Calculated properties

We ran DFT (r2SCAN) on an In atom (bonded to 4 O; 2.71 Å from the defect) at interstitial H (charge -1; as a hydroxyl; nearest metals Zn at 2.5 Å, In at 2.7 Å, In at 2.7 Å, Ga at 2.9 Å and Ga at 3.6 Å) in low-density a-InGaZnO4 (ρ = 4.75 g/cm³) (remark: such values missed their lab check, which had only other elements; a learned potential made the glass; it may ionize in a larger cell; metals trap two of the electrons, and in HSE06 such forms are almost never as stable as charge +1) and found that its quadrupole coupling constant C_Q of ¹¹⁵In is -265 MHz and its quadrupolar asymmetry is 0.54.